Computed values

zincblende GaAs, vacancy-vacancy pair (VAs–VGa), charge +1, spin 1/2, about Cs symmetry, nucleus: As with 4 Ga at 2.45 to 2.47 Å, 4.06 Å from the atom with the most spin by HSE06 (remark: sensitive to the k-mesh; the isotropic part lacks core polarization; in a test radical the isotropic part was over 25% off the all-electron value) -> ⁷⁵As isotropic hyperfine coupling constant a_iso 15.2 MHz, axial hyperfine interaction parameter b for ⁷⁵As (where A∥ = a + 2b) 16.8 MHz